Computed values

| Compound | System | Functional | Remark | Vertical level above valence band of amorphous InGaZn4O7 (charge -1 to 0) [eV] | Relaxation energy after the vertical transition (charge -1 to 0) [eV] | Mass-weighted displacement ΔQ between the charge states (0/-1) [amu^½ Å] |
|---|---|---|---|---|---|---|
| N_i near the a-Al2O3/a-InGaZn4O7 interface | 1.7 Å into the amorphous InGaZn4O7 from interface 1, bonded to 1 Al + 2 O at charge +3, bonded to 1 O + 3 Zn at charge -1 | hybrid DFT (HSE06) | one site in one model; one charge is only metastable; the glass itself may hold the carrier; this method missed its lab check; includes rebonding | 1.10 | 1.62 | 14.7 |